We ran HSE06 on Ca2CdZnSe4 (#121) and found that its theoretical band gap is 2.55 eV. When Te2SeSO8 (#8) (-0.5% uniaxial strain along [010]) is calculated with GW (G0W0@r2SCAN), the theoretical band gap is 4.73 eV. When BaCa5O6 (#12) (+1.5% biaxial strain in the (001) plane) is calculated with HSE06, the theoretical band gap is 4.85 eV. When La3YSc2O6 (#12) is calculated with PBEsol, the theoretical band gap is 0.00 eV.